Computed values

formula; system; theory; remark; thermodynamic charge-state transition energy (+5/+3) measured from the valence band top of amorphous In₂O₃ [eV]
defect complex of C_O and F near the interface of amorphous HfO₂ on amorphous In₂O₃; 2.3 Å into the amorphous In2O3 from interface 1; TASK; "one site in one model; one charge is only metastable; the glass itself may hold the carrier; includes a wider rearrangement of the stack; an unsure charge correction; its depth differs with its charge; the same calculation in HSE06 missed its lab check"; 2.17